Compound & Case & Method & Remark & Result \\
\hline
Si(OSiH3)(SiH3)2-H cluster (model of silicon's native oxide) with its Si-H bond oxidized by H2O2 and HF in aqueous solution & multi-step oxidation pathway, 3 extra explicit waters, 1 mol L⁻¹ pre-associated etchant & PBE0-D3(BJ)/SMD//B3LYP-D4 & this method missed its lab check & Gibbs energy of activation at 25 °C taken as the largest increase from the reactants or any preceding minimum 89.5 kJ/mol; log10 of the per-bond transition state theory rate in s⁻¹ at 25 °C with 1 M preformed etchant complex -2.9 \\
water-induced Ge–Si bond scission in aqueous Ge(SiH3)(OH)2-SiH3 (a molecular model of SiGe) & 2 further explicit waters, in pure water, a second alternative to the lowest path found, direct path with no adduct & r2SCAN-D4/SMD//B3LYP-D4 & this method missed its lab check; ωB97M-V's barriers for Ge and SiGe are far above those from measured etch rates & Gibbs energy of activation at 25 °C taken as the largest increase from the reactants or any preceding minimum 153.2 kJ/mol \\
the aqueous cleavage of the Si-O bond of Si(OSiH3)(OH)2-OH (a cluster model of SiO2) by OH⁻ & 3 further explicit waters, etchant at 1 mol/L, associative path & ωB97M-V/C-PCM//B3LYP-D4 & this method missed its lab check & Gibbs energy of activation at 25 °C taken as the largest increase from the reactants or any preceding minimum 50.7 kJ/mol; log10 of the pseudo-first-order Eyring rate constant per bond in s⁻¹ at 25 °C and 1 mol/L etchant 3.9 \\
aqueous oxidation of the Ge-Ge bond of GeH3-GeH3 (a cluster model of germanium) by H2O2 with HCl & 3 additional explicit water molecules, 1 M preassociated etchant, single-step oxidation & r2SCAN-D4/SMD//B3LYP-D4 & this method missed its lab check; ωB97M-V's barriers for Ge and SiGe are far above those from measured etch rates & Gibbs energy of activation at 25 °C taken as the largest increase from the reactants or any preceding minimum 99.0 kJ/mol; log10 of the per-bond transition state theory rate in s⁻¹ at 25 °C with 1 M preformed etchant complex -4.5 \\
Si–Ge bond oxidation in SiH(GeH3)2-GeH3 (SiGe model cluster) by aqueous ClO⁻ & stepwise oxidation mechanism, 3 additional explicit waters, etchant concentration 1 mol/L & PBE0-D3(BJ)/SMD//B3LYP-D4 & this method missed its lab check; only the oxidant's O transfer was searched, and its Cl transfer may be much faster; ωB97M-V's barriers for Ge and SiGe are far above those from measured etch rates & Gibbs energy of activation at 25 °C taken as the largest increase from the reactants or any preceding minimum 58.1 kJ/mol; log10 of the pseudo-first-order Eyring rate constant per bond in s⁻¹ at 25 °C and 1 mol/L etchant 2.6 \\
aqueous cleavage of the Si-C bond of Si(OH)2-CH2 in the ring Si(OH)2CH2(SiH2CH2) (a cluster model of SiC or SiCO) by water & microsolvated by 3 additional waters, in pure water, direct adduct-free channel & ωB97M-V/C-PCM//B3LYP-D4 & this method missed its lab check & Gibbs energy of activation at 25 °C taken as the largest increase from the reactants or any preceding minimum 128.0 kJ/mol; lg(k/s⁻¹) per bond from Eyring theory in pure H2O at 25 °C -9.6 \\
aqueous cleavage of the Si-O bond of Si(OSi(OH)3)2F-OSi(OH)3 (a cluster model of SiO2) by OH⁻ & 3 additional explicit water molecules, 1 M etchant, associative pathway, not the lowest path found & ωB97M-V/SMD//B3LYP-D4 & this method missed its lab check & Gibbs energy of activation at 25 °C taken as the largest increase from the reactants or any preceding minimum 56.6 kJ/mol \\
aqueous cleavage of the Ga-O bond of Ga(OH)2(H2O)-OZn(OH)(H2O)2 (a cluster model of an oxide of In, Ga, Zn or Sn, such as IGZO or ITO) by OH⁻ & 1 M etchant, +3 explicit H2O, hydrolytic cleavage & LC-ωPBE-D3(BJ)/SMD//B3LYP-D4 & this method missed its lab check; the metal has fewer neighbors than in many solids, so may react far more easily than its film; the metal may hold too few waters; ωB97M-V's barriers on metals are below measured ones; forms with a further bridge, which can be much lower, were left out & Gibbs energy of activation at 25 °C taken as the largest increase from the reactants or any preceding minimum 28.5 kJ/mol; log10 of the pseudo-first-order Eyring rate constant per bond in s⁻¹ at 25 °C and 1 mol/L etchant 7.8 \\
aqueous oxidation of the Ge-Si bond of Ge(OH)-Si at a corner of a ten-atom cage cut from silicon and capped with H, as on a (111) face, with Si elsewhere (a cluster model of SiGe) by peracetic acid & 3 additional explicit waters, etchant concentration 1 mol L⁻¹, via a stepwise oxidation mechanism, not the lowest route located & ωB97M-V/C-PCM//B3LYP-D4 & this method missed its lab check; ωB97M-V's barriers for Ge and SiGe are far above those from measured etch rates & Gibbs energy of activation at 25 °C taken as the largest increase from the reactants or any preceding minimum 83.6 kJ/mol \\